Simulation summary

At the BEEF-vdW level, a neutral Ga vacancy (site 5 of 6) in InGa6As5Sb2 (space group Imm2) (28-site supercell, all Δμ = 0 relative to the elemental phases) shows a defect formation energy of 1.64 eV.
According to TM, Ga on the Al site in ZrNiCuAl (space group F-43m) (1/8 substitution) has a density of states within about 0.4 eV of the Fermi level of 0.466 states/eV per atom.
According to r²SCAN, S on the Se site (next to 2 Sn and 1 V) in a sheet of VSnSe4 (x_S = 12.5%) has a work function of 5.86 eV.
At the r2SCAN+D3(BJ)-ATM level, In on the Hf site in La2Hf3O9 (space group I23) (1/6 substitution) shows a net spin moment of the cell of 1 μB and a largest spin moment on one atom of 0.449 μB.
At the HSE06 level, the (100) facet of Cd3SnSe4 (space group I-42m) (15.6 Å thick layer) shows a surface energy of 0.56 J/m².
According to r²SCAN, Ag on the Pd site (6-fold site) in BaPd5 (space group P6/mmm) (1/30 substitution) has a lattice constant a of 5.548 Å, a lattice constant c of 4.369 Å, a mean distance from the doped site to its 6 nearest neighbours of 2.737 Å and a change in volume per atom of 0.467 %.
At the r²SCAN level, CdHg4Se3STe (space group C2221) shows an energy of formation of -0.33 eV per atom.
According to r²SCAN, a neutral Al vacancy (site 2 of 3) in InGaAl3N5 (space group Cm) (30-atom cell) has a net spin moment of the cell of 3 μB and a largest spin moment on one atom of 0.584 μB.
At the vdW-DF3-opt1 level, Au substituting for Pt (site 2 of 3) in Ca2MgPt4Ge3 (space group C222) (1 in 12) (remark: doubtful: it includes the strain energy of another functional's geometry) shows a substitution energy of 0.93 eV.
At the r²SCAN level, Si on the In site in Y6In2O (space group Fm-3m) (1/8 substitution) shows a lattice constant a of 9.645 Å, a mean distance from the doped site to its 12 nearest neighbours of 3.347 Å and a change in volume per atom of -1.154 %.
According to SOGGA, the (100) surface of β-RbCrCl3 (space group C2/m) (18.0 Å film) (remark: not the ground state) has a net moment of 0.80 μB per atom.
At the PBEsol level, the (11-20) facet of In2Al2BAs5 (space group R3m) (8.0 Å thick layer) shows an electron affinity of 4.12 eV.
At the HSE06 level, Te substituting for Se (site 4 of 5) in a sheet of Ga6Se5S (1 in 15) (remark: doubtful) shows an ionization potential of 6.31 eV.
At the r2SCAN+rVV10 level, VMnNi14 (space group P4/mmm) (remark: doubtful) shows a density of states within about 0.4 eV of the Fermi level of 1.013 states/eV per atom, a spin polarisation near the Fermi level of -58.56 % and a largest spin moment on one atom of 3.652 μB.
At the r2SCAN+rVV10 level, Zr5NiZn4 (space group P4/mmm) shows an energy of formation of -0.31 eV per atom.
At the r²SCAN level, Sn substituting for Ni in Ba3NiO4 (space group R-3c) (1 in 4) shows a lattice constant a of 7.836 Å, a lattice constant c of 17.11 Å, a mean distance from the doped site to its 3 nearest neighbours of 2.036 Å and a change in volume per atom of 2.868 %.
At the HSE06 level, the (10-10) facet of Sc4Rh2AuCu (space group R-3m) (5.3 Å thick layer) (remark: doubtful: it includes the strain energy of another functional's geometry) shows a surface energy of 1.51 J/m².
At the HSE06 level, Rh5Cu (space group C2/m) (remark: doubtful: it includes the strain energy of another functional's geometry) shows an energy of formation of 0.06 eV per atom.
According to HSE06, the (110) surface of VW2GeSi5 (space group I4mm) (9.0 Å film) has a density of states within about 0.2 eV of the Fermi level of 0.410 states/eV per atom.
At the mBEEF level, BaMg2PtSi (space group I4mm) shows a density of states within about 0.4 eV of the Fermi level of 0.383 states/eV per atom.
According to HSE12s, the (11-20) facet of epsilon-indium sulfide (13.1 Å thick layer) has an ionization potential of 6.94 eV.
According to HSE06, Ti6CrMn3Ir2 (space group Amm2) has a net moment of 0.23 μB per atom.
According to r²SCAN, a (10-10)-oriented film of SrPtZn (thickness: approx. 12 Å, indexing: ordered cell, substitution: Ba for outermost Sr) has a density of states within about 0.2 eV of the Fermi level of 0.257 states/eV per atom.
At the r²SCAN level, SrRuP (space group P4/nmm) shows a lattice constant a of 4.020 Å, a lattice constant c of 9.078 Å, a density of 4.973 g/cm³, a mean distance to the nearest neighbour of 2.624 Å and a shortest distance between two atoms of 2.328 Å.
According to B3LYP, S on the O site in MgMnC2O6 (space group R-3) (1/18 substitution) has a calculated widest gap near the Fermi level of 4.374 eV, a calculated gap between filled and empty levels of 4.374 eV, a net spin moment of the cell of 15 μB and a largest spin moment on one atom of 4.607 μB.
At the PBEsol+DMFT level, TiPtPd2 (space group P4/mmm) shows a largest lasting moment of a d shell in the paramagnet of 0.123 μB, a largest instantaneous moment of a d shell of 1.581 μB and a mass enhancement of the quasiparticles of 1.169.
At the optB86b-vdW level, a neutral Ta vacancy (11-fold site) in Ta5Ni4P4 (space group P-1) (26-site supercell, all Δμ = 0 relative to the elemental phases) (remark: doubtful: it includes the strain energy of another functional's geometry) shows a defect formation energy of 2.14 eV.
At the SevenNet-0 (machine-learned potential) level, a neutral O vacancy in Eu3B2O6 (space group R-3c) (44-site supercell, all Δμ = 0 relative to the elemental phases) shows a defect formation energy of 6.62 eV.
According to r2SCAN+D3(BJ)-ATM, Ta3Mo13 (space group Pm-3m) has a volume of 15.9 Å³ per atom.
At the GAM level, Ag on the Al site in tetragonal Pt3Al (space group P4/mbm) (1/8 substitution) (remark: doubtful: it includes the strain energy of another functional's geometry) shows a substitution energy of 3.03 eV.
At the rMS-RPBEl level, ordered TaW0.5Mo0.5 (space group Fm-3m) shows a density of states within about 0.4 eV of the Fermi level of 0.739 states/eV per atom.
At the PBEsol level, a neutral Y vacancy (next to 1 Ge, 2 S and 3 Se) in Y6Ge2Se3S (space group P-1) (36-site supercell, all Δμ = 0 relative to the elemental phases) shows a defect formation energy of 2.63 eV.